First-principles data

* gaseous triisopropylgallium (Ga(iPr)3), Ga atom (bonded to 3 C), isolated-molecule calculation: r2SCAN ΔSCF on r2SCAN+rVV10 geometries (remark: its lab check passed, but lacked some of these elements) Ga 2p3/2 BE shift vs. Ga with 3 C neighbors in gaseous Me3Ga -0.62 eV, initial-state part of the Ga 2p3/2 shift (relative to Ga bonded to 3 C in gaseous GaMe3) -0.12 eV, final-state (screening) part of the Ga 2p3/2 shift (relative to Ga bonded to 3 C in gaseous GaMe3) -0.50 eV